First-principles data

According to r2SCAN meta-GGA, tetragonal praseodymium oxytelluride [I4/mmm] has a nearest-neighbour Pr–O distance of 2.37 Å and a nearest-neighbour Pr–Te distance of 3.57 Å.
At the r2SCAN meta-GGA level, LiLa2OsO6 [P21/c] shows a nearest-neighbour Os–O distance of 1.96 Å, a nearest-neighbour Li–O distance of 2.09 Å and a nearest-neighbour La–O distance of 2.41 Å.
According to r2SCAN+U, orthorhombic LMP [Cmcm] has a nearest-neighbour P–O distance of 1.53 Å, a nearest-neighbour Li–O distance of 1.98 Å and a nearest-neighbour Mn–O distance of 2.13 Å.
At the r2SCAN meta-GGA level, tetragonal Al2MoO6 [P42/mnm] shows a nearest-neighbour Al–O distance of 1.87 Å and a nearest-neighbour Mo–O distance of 1.90 Å.